At the RPBE//rev-vdW-DF2 level, C2H4* → CH2CH* + H* on Co/Si-terminated CoSi2(110) (remark: not checked against measurements) shows a reaction energy (each species adsorbed separately) of 0.44 eV.
At the HSE06-D3(BJ)//r²SCAN+rVV10 level, the reaction [C4H9S]* + MoO2Cl2 → Cl* + [C4H9S]MoO2Cl at a full inhibitor layer of butanethiol (bound by BuSH → C4H9S* + H*; 0.8 per nm²) on bare noncrystalline HfO2 (1.19 nm² cell) (remark: not checked against measurements; in the adsorbed product the ligand only bridges to the surface; one patch of a glass that a learned potential made) shows a reaction energy (from the separated reactants to the adsorbed products) of -1.88 eV.